{"compound": "InAlPSb", "space_group": "P3m1", "method": "r2SCAN", "polycrystalline shear wave velocity [km s⁻¹]": 2.696, "Debye temperature from elastic constants [K]": 296.1}
{"compound": "rhombohedral Y₃Co₇Pd₂", "space_group": "R3̄m", "method": "PBEsol", "polycrystalline shear wave velocity [km s⁻¹]": 2.269, "Debye temperature from elastic constants [K]": 310.6}
{"compound": "MnFeCo3Ni2Pd", "space_group": "C2/c", "method": "PET-OMat-S (machine-learned potential)", "polycrystalline shear wave velocity [km s⁻¹]": 2.922, "Debye temperature from elastic constants [K]": 427.1}
{"compound": "hexagonal Eu₂Zn₂GeSn", "space_group": "P6̄m2", "method": "HSE06", "remark": "doubtful: it relaxed to a cell whose proportions differ from the given one's by over 8%", "polycrystalline shear wave velocity [km s⁻¹]": 2.265, "Debye temperature from elastic constants [K]": 251.5}
{"compound": "triclinic CuFeBr₂I₂", "space_group": "P1", "method": "PBEsol", "polycrystalline shear wave velocity [km s⁻¹]": 1.170, "Debye temperature from elastic constants [K]": 122.0}
{"compound": "orthorhombic InAl₄P₄Sb", "space_group": "Imm2", "method": "PBEsol", "polycrystalline shear wave velocity [km s⁻¹]": 3.303, "Debye temperature from elastic constants [K]": 386.2}
{"compound": "La3GeS2", "space_group": "C2/m", "system": "C2/m order", "method": "PET-OMAD-S (machine-learned potential)", "polycrystalline shear wave velocity [km s⁻¹]": 1.931, "Debye temperature from elastic constants [K]": 217.1}
{"compound": "monoclinic CoNiCu₃", "space_group": "Cm", "method": "EAM (force field)", "polycrystalline shear wave velocity [km s⁻¹]": 2.595, "Debye temperature from elastic constants [K]": 382.6}
{"compound": "In4MnPd5", "space_group": "P4/mmm", "method": "r2SCAN", "remark": "not the ground state", "polycrystalline shear wave velocity [km s⁻¹]": 1.806, "Debye temperature from elastic constants [K]": 236.5}
{"compound": "orthorhombic CsAuHgSe₂", "space_group": "Cmme", "method": "PBEsol", "polycrystalline shear wave velocity [km s⁻¹]": 0.928, "Debye temperature from elastic constants [K]": 99.21}
{"compound": "orthorhombic YIn₃AlN₅", "space_group": "Imm2", "method": "PBEsol", "polycrystalline shear wave velocity [km s⁻¹]": 2.791, "Debye temperature from elastic constants [K]": 380.6}
{"compound": "IrCo2AgAl4", "space_group": "C2", "method": "MACE-MPA-0 (machine-learned potential)", "polycrystalline shear wave velocity [km s⁻¹]": 2.650, "Debye temperature from elastic constants [K]": 374.1}
{"compound": "tetragonal Be₄HgTe₅", "space_group": "I4̄m2", "method": "PBEsol", "polycrystalline shear wave velocity [km s⁻¹]": 2.303, "Debye temperature from elastic constants [K]": 263.1}
{"compound": "tetragonal SmSnO", "space_group": "P4/nmm", "system": "on the lattice of LuSnO", "method": "PBEsol", "polycrystalline shear wave velocity [km s⁻¹]": 2.096, "Debye temperature from elastic constants [K]": 263.6}
{"compound": "monoclinic Cu₂HgGeSe₂Te₂", "space_group": "C2", "method": "PET-MAD-S 1.6 (machine-learned potential)", "polycrystalline shear wave velocity [km s⁻¹]": 1.790, "Debye temperature from elastic constants [K]": 201.8}
{"compound": "monoclinic BaSr₂S₃", "space_group": "C2/m", "method": "MACE-MPA-0 (machine-learned potential)", "polycrystalline shear wave velocity [km s⁻¹]": 2.782, "Debye temperature from elastic constants [K]": 295.8}
{"compound": "Sr2AuGa", "space_group": "Amm2", "method": "HSE06", "polycrystalline shear wave velocity [km s⁻¹]": 1.367, "Debye temperature from elastic constants [K]": 145.0}
{"compound": "monoclinic Cd₂SnS₃", "space_group": "C2/c", "method": "PBEsol", "polycrystalline shear wave velocity [km s⁻¹]": 2.340, "Debye temperature from elastic constants [K]": 282.6}
{"compound": "orthorhombic Mn₃Co₄Al", "space_group": "Cmcm", "method": "PET-OMat-S (machine-learned potential)", "polycrystalline shear wave velocity [km s⁻¹]": 3.524, "Debye temperature from elastic constants [K]": 519.1}
{"compound": "tetragonal Gd₃O₂F₄", "space_group": "I4/mmm", "method": "PBEsol", "polycrystalline shear wave velocity [km s⁻¹]": 2.603, "Debye temperature from elastic constants [K]": 365.1}
{"compound": "monoclinic Rb₃SiTe₃", "space_group": "C2/m", "method": "PBEsol", "polycrystalline shear wave velocity [km s⁻¹]": 1.455, "Debye temperature from elastic constants [K]": 140.8}
{"compound": "IrCo2NiGa4", "space_group": "R-3m", "method": "PBEsol", "polycrystalline shear wave velocity [km s⁻¹]": 2.384, "Debye temperature from elastic constants [K]": 346.5}
{"compound": "monoclinic FeCo₂Pt₅", "space_group": "Cm", "method": "EAM (force field)", "polycrystalline shear wave velocity [km s⁻¹]": 2.000, "Debye temperature from elastic constants [K]": 282.8}
{"compound": "monoclinic Cs₃KAg₂As₂", "space_group": "Pm", "method": "HSE06", "polycrystalline shear wave velocity [km s⁻¹]": 1.197, "Debye temperature from elastic constants [K]": 120.8}